Compound	Case	Theory	Result
gaseous Cu(nacnac)(PH3)⁺	doublet, cation of: (N,N'-dimethyl-2,4-pentanediiminato)(phosphine)copper	ωB97X-D3(BJ)	distance from central Cu to ligand N 2.007 Å; copper–phosphorus distance 2.199 Å; N–Cu–N valence angle 98 degrees; θ(N–Cu–P) 131 degrees
gaseous Cu(NH2)2	name: diamidocopper	ωB97X-D3(BJ)	distance from central Cu to ligand N 1.773 Å; N–Cu–N valence angle 180 degrees